Calculated properties

Ga₄PAs₂Sb (P3m1, #156), neutral arsenic on the gallium site (next to 3 As and 1 P), 32-atom cell, μi = μi(pure element); PET-OMAD-S (machine-learned potential); defect formation enthalpy ΔHf: 1.74 eV
WSeTe (Cm, #8), neutral interstitial copper atom, 24-atom cell, μi = μi(pure element); DFT-LDA (remark: doubtful: it includes the strain energy of another functional's geometry); defect formation enthalpy ΔHf: 1.31 eV
In2GeSiO7 (Cm), neutral O vacancy (site 3 of 5), 33-atom cell, from the pure elements; MACE-MPA-0 (machine-learned potential); defect formation enthalpy ΔHf: 4.15 eV
Mg6ZnS7 (R-3m), neutral S-on-Mg antisite (site 3 of 3), 42-atom cell, from the pure elements; DFT-LDA (remark: doubtful: it includes the strain energy of another functional's geometry); defect formation enthalpy ΔHf: 5.27 eV
SnGeO₄ (Cmmm, #65), neutral tin on the germanium site, 24-atom cell, μi = μi(pure element); DFT-LDA (remark: doubtful: it includes the strain energy of another functional's geometry); defect formation enthalpy ΔHf: 0.17 eV
CdBiO₂Br (P2₁/m, #11), neutral cadmium self-interstitial, 30-atom cell, μi = μi(pure element); r2SCAN meta-GGA (remark: doubtful: it includes the strain energy of another functional's geometry); defect formation enthalpy ΔHf: 2.33 eV
Pb₃ZrTi₂O₉ (Cmm2, #35), neutral titanium vacancy, 30-atom cell, μi = μi(pure element); DFT (PBEsol); defect formation enthalpy ΔHf: 11.66 eV
ScIn₄GaN₆ (C2/m, #12), neutral nitrogen self-interstitial, 24-atom cell, μi = μi(pure element); DFT (PBEsol); defect formation enthalpy ΔHf: 2.33 eV